| Formula | Space group | Case | Theory | Result |
|---|---|---|---|---|
| Au3Bi4O12 | Im-3 | - | r²SCAN | mass per unit volume 9.47 g cm⁻³; cohesive energy 3.57 eV per atom; density of states at the Fermi level 0.15 per eV per atom |
| Rh2Al9 | P21/c | - | PBEsol+DMFT at 600 K with a fixed double counting | magnetic-ion share of the DMFT DOS at the gap edge where that share is smaller (0 if gapless or if a wide band sets the gap) 0.00 % |
| B4Mn2Ti | Immm | - | r²SCAN | largest atomic magnetic moment 2.35 μ_B; net magnetization 0.90 T; spin polarization ratio at the Fermi energy (absolute value) 2 %; E(lowest non-FM order) − E(FM) 24 meV per magnetic atom |
| AlAs2K2Na | Ibam | - | r²SCAN | bulk modulus B0 25 GPa |
| half-Heusler AsLiMg | - | (3 3 1)-oriented surface | r²SCAN | E_surf 0.73 J/m² |
| CoGa2Mg | P21/c | - | r²SCAN | bulk modulus B0 98 GPa |
| MnN | F-43m | - | r²SCAN | formation energy -0.44 eV per atom |
| LaMo2Si2C | P4/mmm | - | r²SCAN | average volume per atom 16.4 Å3/atom |